DFT results

When pyrochlore Y2Mn2O7 (spin polarisation off) is calculated with DFT (r2SCAN) (remark: doubtful: it includes the strain energy of another functional's geometry), the E − E_FM (FM-initialized reference) is 2298 meV per Mn atom.
We ran DFT (PBE) on rhodochrosite (manganese carbonate) (spin polarisation off) and found that its E − E_FM (FM-initialized reference) is 1986 meV per Mn atom.
When MnSe (manganese selenide) (space group F-43m) (AFM, alternating (001) planes) is calculated with AM05 (remark: doubtful: it includes the strain energy of another functional's geometry), the E − E_FM (FM-initialized reference) is -305.8 meV per Mn atom.
We ran BLYP on antiperovskite Mn3GaC (spin polarisation off) (remark: doubtful: it includes the strain energy of another functional's geometry) and found that its E − E_FM (FM-initialized reference) is 179.7 meV per Mn atom.
When 2H-barium manganite (space group P6_3/mmc) (spin polarisation off) is calculated with DFT (PBE) (remark: doubtful: it includes the strain energy of another functional's geometry), the E − E_FM (FM-initialized reference) is 920.2 meV per Mn atom.
We ran RPBE on Mn3ZnC (space group Pm-3m) (no spin) (remark: doubtful: it includes the strain energy of another functional's geometry) and found that its E − E_FM (FM-initialized reference) is 342.0 meV per Mn atom.
When Mn2AgAl (space group P4/mmm) (spin polarisation off) is calculated with DFT (r2SCAN) (remark: doubtful: it includes the strain energy of another functional's geometry), the E − E_FM (FM-initialized reference) is 1215 meV per Mn atom.
When ScMn2AlC (space group P4/mmm) (spin polarisation off) is calculated with MS2 (remark: doubtful: it includes the strain energy of another functional's geometry), the E − E_FM (FM-initialized reference) is 202.9 meV per Mn atom.
When CsRbMnCl4 (space group I4mm) (spin polarisation off) is calculated with DFT (r2SCAN) (remark: doubtful: it includes the strain energy of another functional's geometry), the E − E_FM (FM-initialized reference) is 3761 meV per Mn atom.
When SrMnO3 (strontium manganite) (space group P6_3/mmc) (spin polarisation off) is calculated with DFT (PBE) (remark: doubtful), the E − E_FM (FM-initialized reference) is 727.0 meV per Mn atom.
We ran DFT (PBEsol) on MnPdF4 (space group Cmmm) (spin polarisation off) and found that its E − E_FM (FM-initialized reference) is 1767 meV per Mn atom.
We ran DFT (LDA) on MnAlF5 (space group Cmcm) (AFM, alternating (001) planes) (remark: doubtful: it includes the strain energy of another functional's geometry) and found that its E − E_FM (FM-initialized reference) is -0.56 meV per Mn atom.
When LaMn2Ge2 (space group I4/mmm) (AFM, alternating (001) planes) is calculated with DFT (PBE) (remark: doubtful: it includes the strain energy of another functional's geometry), the E − E_FM (FM-initialized reference) is -21.22 meV per Mn atom.
When Na2MnCl4 (space group Pbam) (AFM, alternating (010) planes) is calculated with DFT (r2SCAN) (remark: doubtful: it includes the strain energy of another functional's geometry), the E − E_FM (FM-initialized reference) is -0.62 meV per Mn atom.
We ran DFT (PBE) on InScMn2O6 (space group P-3m1) (AFM, alternating (0001) planes) (remark: doubtful: it includes the strain energy of another functional's geometry) and found that its E − E_FM (FM-initialized reference) is -0.01 meV per Mn atom.
When CsMnP (space group P4/nmm) (spin polarisation off) is calculated with MS2 (remark: doubtful: it includes the strain energy of another functional's geometry), the E − E_FM (FM-initialized reference) is 465.9 meV per Mn atom.
When MnGa2S4 (space group I-4) (no spin) is calculated with DFT (PBE) (remark: doubtful: it includes the strain energy of another functional's geometry), the E − E_FM (FM-initialized reference) is 2118 meV per Mn atom.
We ran revPBE on L12 Pt3Mn (spin polarisation off) (remark: doubtful: it includes the strain energy of another functional's geometry) and found that its E − E_FM (FM-initialized reference) is 1612 meV per Mn atom.
When LaMnZn2 (space group P4/mmm) (AFM, alternating (100) planes) is calculated with PW91 (remark: doubtful: it includes the strain energy of another functional's geometry), the E − E_FM (FM-initialized reference) is 67.69 meV per Mn atom.
We ran rev-vdW-DF2+U on cubic perovskite potassium manganese fluoride (spin polarisation off) (remark: doubtful: it includes the strain energy of another functional's geometry) and found that its E − E_FM (FM-initialized reference) is 4616 meV per Mn atom.
When YMn2GeC (space group Cmcm) (spin polarisation off) is calculated with optB86b-vdW (remark: doubtful: it includes the strain energy of another functional's geometry), the E − E_FM (FM-initialized reference) is 80.76 meV per Mn atom.
When β-manganese monoboride (AFM, alternating (010) planes) is calculated with DFT (PBEsol) (remark: doubtful: it includes the strain energy of another functional's geometry), the E − E_FM (FM-initialized reference) is 153.7 meV per Mn atom.
When MnO2 (manganese dioxide) (space group I4/m) (spin polarisation off) is calculated with PBE+U (remark: doubtful: it includes the strain energy of another functional's geometry), the E − E_FM (FM-initialized reference) is 2989 meV per Mn atom.
When MnZnO2 (space group P3m1) (AFM, alternating (0001) planes) is calculated with DFT (PBE) (remark: doubtful: it includes the strain energy of another functional's geometry), the E − E_FM (FM-initialized reference) is 1.24 meV per Mn atom.
We ran WC on MnPdGe (space group P-62m) (spin polarisation off) (remark: doubtful: it includes the strain energy of another functional's geometry) and found that its E − E_FM (FM-initialized reference) is 1233 meV per Mn atom.
When Mn2O3 (space group R-3c) (no spin) is calculated with HSE03 (remark: doubtful: it includes the strain energy of another functional's geometry), the E − E_FM (FM-initialized reference) is 1294 meV per Mn atom.
When Mn2Al2PbSi (space group P4mm) (spin polarisation off) is calculated with rSCAN (remark: doubtful: it includes the strain energy of another functional's geometry), the E − E_FM (FM-initialized reference) is 450.2 meV per Mn atom.
When Sr2Mn2O5 (space group Pbam) (spin polarisation off) is calculated with DFT (PBEsol), the E − E_FM (FM-initialized reference) is 1047 meV per Mn atom.
When MnS2 (space group Pa-3) (no spin) is calculated with DFT (PBEsol), the E − E_FM (FM-initialized reference) is 211.1 meV per Mn atom.
We ran SCAN on Mn6AlBSb (space group P-6) (spins alternating (0001) planes) (remark: doubtful: it includes the strain energy of another functional's geometry) and found that its E − E_FM (FM-initialized reference) is -3.49 meV per Mn atom.
We ran WC on LiAgMn2O4 (space group P2/m) (spin polarisation off) (remark: doubtful: it includes the strain energy of another functional's geometry) and found that its E − E_FM (FM-initialized reference) is 938.4 meV per Mn atom.
When CsMn2P2 (space group I4/mmm) (AFM, alternating (100) planes) is calculated with DFT (LDA) (remark: doubtful: it includes the strain energy of another functional's geometry), the E − E_FM (FM-initialized reference) is 68.03 meV per Mn atom.